Formula  Space group  Case  Method  Result
tetragonal Pd5Sc4Sr  P4/mmm  -  r²SCAN+DMFT at 600 K with a fixed double counting, paramagnetic  paramagnetic DMFT band gap 0.0 eV; m*/m_band (DMFT) 1.00; largest DMFT instantaneous on-site magnetic moment (z component) 0.71 μB; largest dynamically screened local magnetic moment along a single axis in the paramagnetic phase (DMFT) 0.00 μB
cubic Co8Si4Ti3Zn  Pm-3m  double counting: fixed, bands: pbesol, kelvin: 600  PBEsol+DMFT at 600 K with a fixed double counting, paramagnetic  paramagnetic DMFT band gap 0.0 eV; m*/m_band (DMFT) 1.77; DMFT Sommerfeld coefficient Cel/T per formula unit 104.4 mJ/(mol K²); largest dynamically screened local magnetic moment along a single axis in the paramagnetic phase (DMFT) 0.41 μB; largest DMFT instantaneous on-site magnetic moment (z component) 1.58 μB
cubic Fe3Pt  Pm-3n  double counting: fixed, bands: r2scan, kelvin: 600  r²SCAN+DMFT at 600 K with a fixed double counting, paramagnetic  paramagnetic DMFT band gap 0.0 eV; largest dynamically screened local magnetic moment along a single axis in the paramagnetic phase (DMFT) 2.22 μB; largest DMFT instantaneous on-site magnetic moment (z component) 2.60 μB
cubic BaK3Nb4O12  Im-3m  double counting: following, bands: r2scan, kelvin: 600  r²SCAN+DMFT at 600 K, paramagnetic  paramagnetic DMFT band gap 0.0 eV; m*/m_band (DMFT) 1.09; DMFT Sommerfeld coefficient Cel/T per formula unit 10.0 mJ/(mol K²); largest dynamically screened local magnetic moment along a single axis in the paramagnetic phase (DMFT) 0.10 μB; largest DMFT instantaneous on-site magnetic moment (z component) 1.36 μB